Within rVV10, HfZr4Se10 (C2/m) (remark: doubtful: the gap is so narrow that the bands may be inverted) is found to have a directionally averaged hole effective mass (harmonic mean) of 0.411 mₑ.
CaMg3C6 (Pm) was studied in DFT (r2SCAN), where its directionally averaged hole effective mass (harmonic mean) equals 1.425 mₑ, its Voigt–Reuss–Hill shear modulus equals 33.00 GPa, its Young's modulus (Voigt–Reuss–Hill average) equals 87.76 GPa, its ΔE_mix vs. Pnnm Mg2C3 and Pnnm Ca2C3 equals 23.9 meV per atom, its Poisson's ratio (Voigt–Reuss–Hill average) equals 0.330 and its longitudinal acoustic velocity (polycrystalline average) equals 7.588 km/s.
orthorhombic ordered Cd0.75Hg0.25S (#38) was studied in DFT (r2SCAN), where its directionally averaged hole effective mass (harmonic mean) equals 0.305 mₑ, its Voigt–Reuss–Hill shear modulus equals 16.36 GPa, its Young's modulus (Voigt–Reuss–Hill average) equals 45.01 GPa, its Poisson's ratio (Voigt–Reuss–Hill average) equals 0.376, its longitudinal acoustic velocity (polycrystalline average) equals 3.902 km/s and its v_t (polycrystal) equals 1.742 km/s.
trigonal MnLaSbO6 (#149) was studied in hybrid DFT (HSE06) (remark: doubtful), where its directionally averaged hole effective mass (harmonic mean) equals 3.017 mₑ.
monoclinic Zn2PbCs2S4 (#12) was studied in PBEsol+D3(BJ), where its directionally averaged hole effective mass (harmonic mean) equals 1.193 mₑ.
Within DFT-PBEsol, trigonal RbGeVCl6 (#149) (remark: doubtful: the gap is so narrow that the bands may be inverted) is found to have a directionally averaged hole effective mass (harmonic mean) of 2.890 mₑ.
orthorhombic KCsS (#62) was studied in optB88-vdW (remark: doubtful), where its directionally averaged hole effective mass (harmonic mean) equals 1.654 mₑ.
Within DFT-PBEsol, monoclinic Ag3NaFr4S4 (#12) is found to have a directionally averaged hole effective mass (harmonic mean) of 1.092 mₑ, a Voigt–Reuss–Hill shear modulus of 5.98 GPa, a Young's modulus (Voigt–Reuss–Hill average) of 15.77 GPa, a ΔE_mix vs. Cmcm FrAgS and Cmcm FrNaS of -1.385 meV per atom, a Poisson's ratio (Voigt–Reuss–Hill average) of 0.320 and a longitudinal acoustic velocity (polycrystalline average) of 2.014 km/s.